First-principles data

An N atom (in C3H10HfNO2; bonded to 2 C and Hf) of the adsorbed product of the step O-Hf(NEtMe)2(OH)* + H2O → O-Hf(NEtMe)(OH)2* + HNEtMe (earlier: Hf(NEtMe)4 binds at O-H and loses NEtMe as HNEtMe, then H2O replaces the grafted group's NEtMe with OH, releasing HNEtMe) on α-cristobalite SiO2(101) with 4.9 single silanols per nm² (coverage 0.61 per nm²) was studied in r2SCAN ΔSCF on r2SCAN+rVV10 geometries (remark: its lab check passed, but had no case like this; the product may have lower forms), where its core-level N 1s binding energy (from the vacuum level of the adsorbate-free surface, calibrated to one measured line) equals 403.42 eV.

An N atom (bonded to Ru of the surface) of reacted NF3 (split into N (on Ru) and 3 × F (on Ru)) on bare Ru(0001) (coverage 0.99 per nm²) was studied in r2SCAN ΔSCF on r2SCAN+rVV10 geometries (remark: its lab check passed, but had no case like this; other products may be lower), where its core-level N 1s binding energy (from the Fermi level, calibrated to one measured line) equals 396.86 eV.

Within r2SCAN ΔSCF on r2SCAN+rVV10 geometries, a surface N atom (bonded to 2 Si, and to C of the adsorbate; 2.5 Å below the adsorbate-free surface's top heavy atom) beside reacted C2H4 (inserted into a surface Si-N bond) on amorphous Si3N4 with 4.3 NH2 and 4.3 NH per nm² (coverage 0.86 per nm²) (remark: its lab check passed, but had no case like this; one small patch, and a learned potential made the glass; the surface is metastable, as it has a lower form; other products may be lower) is found to have a core-level N 1s binding energy (from the vacuum level of the adsorbate-free surface, calibrated to one measured line) of 401.30 eV, a core-level N 1s binding-energy shift (relative to the substrate's own line) of 0.28 eV, an initial-state part of the N 1s shift (relative to the substrate's own line) of 0.25 eV and a final-state (screening) part of the N 1s shift (relative to the substrate's own line) of 0.03 eV.

Within r2SCAN ΔSCF on r2SCAN+rVV10 geometries, an N atom (bonded to O, and to Ir of the surface) of intact adsorbed NO on (2×2)-O_fcc/Ir(111) at θ_O = 0.25 (surface coverage 0.98 nm⁻²) is found to have a core-level N 1s binding energy (from the Fermi level, calibrated to one measured line) of 400.82 eV.

An N atom (in C8H25HfN4; bonded to H, 2 C and Hf; donating an H bond to O) of reacted Hf(NMe2)4 (turned into C8H25HfN4 (with H from the slab, on Hf and O)) on a-HfO$_2$ with OH coverage of 6.7 nm⁻² (surface coverage 0.84 nm⁻²) was studied in r2SCAN ΔSCF on r2SCAN+rVV10 geometries (remark: its lab check passed, but had no case like this; one small patch, and a learned potential made the glass; other products may be lower), where its core-level N 1s binding energy (from the vacuum level of the adsorbate-free surface, calibrated to one measured line) equals 404.40 eV.

A surface N atom (bonded to 3 Al, and to Si of the adsorbate; 0.2 Å above the adsorbate-free surface's top heavy atom) beside the adsorbed product of the step SiMe3(NMe2) → SiMe3* + NMe2* on clean AlN(10$\bar{1}$0) surface (surface coverage 1.08 nm⁻²) was studied in PBEsol ΔSCF on r2SCAN+rVV10 geometries (remark: its lab check passed, but had no case like this; the product may have lower forms), where its core-level N 1s binding energy (from the vacuum level of the adsorbate-free surface, calibrated to one measured line) equals 402.07 eV and its core-level N 1s binding-energy shift (relative to the substrate's own line) equals 0.72 eV.

Within HSE06 ΔSCF on r2SCAN+rVV10 geometries, an N atom (bonded to 3 C and In) of gaseous (3-dimethylaminopropyl)dimethylindium (InMe2(dmp)) (isolated molecule) (remark: its lab check passed, but lacked some of these elements) is found to have a core-level N 1s binding energy (from the vacuum level, calibrated to one measured line) of 405.54 eV and a core-level N 1s binding-energy shift (relative to N bonded to 3 H in gaseous NH3) of 0.02 eV.